Simulation summary

At the PET-OMAD-S (machine-learned potential) level, Ba4Te3O (space group Pm-3m) shows a volume of 38.2 Å³/atom.
At the LDA level, NiPtAgW (space group I-4m2) shows a volume of 13.9 Å³/atom.
According to PBEsol, Be2MgSe2S (space group Cc) has a volume of 18.6 Å³/atom.
According to WC, Cs2Te (space group Fm-3m) has a volume of 56.2 Å³/atom.
According to PBEsol, magnesium fluorotitanate (MgTiF6) (space group Fm-3m) has a volume of 14.3 Å³/atom.
At the vdW-DF-C09 level, ZnMgO2 (space group P-4m2) (+1% (001) biaxial strain) shows a volume of 12.1 Å³/atom.
According to MS1, SnInMg2Sr (space group I4mm) has a volume of 28.1 Å³/atom.
According to PET-OMAD-S+D3(BJ) (machine-learned potential), AgH4MoNSe4 (space group I-4) has a volume of 16.1 Å³/atom.